## Ca2Ag2Sn2Te5 (P-3m1)
HSE06 results
computed VBM–CBM gap: 1.07 eV

## trigonal CaSn<sub>2</sub>(BO<sub>3</sub>)<sub>2</sub> (P-3)
r2SCAN results
computed VBM–CBM gap: 3.38 eV